Calculated properties

crystal & symmetry & system & experiment & method & result \\
\hline
rhombohedral Ru-Co-Al compound Ru$_2$CoAl$_4$ & #166 & -1% uniaxial strain along [11-20] & - & BLYP & calculated band gap 0.00 eV \\
orthorhombic LuAlO$_3$ (lutetium aluminum oxide) & #74 & - & LuAlO3 (Pnma): refractive index 1.94 (298 K, Ce-activated) & r2SCAN meta-GGA & lowest Γ-point phonon frequency excluding acoustic modes (imaginary reported as negative) 84.88 cm-1; average high-frequency dielectric constant 3.900; static refractive index n(0) averaged over directions 1.975 \\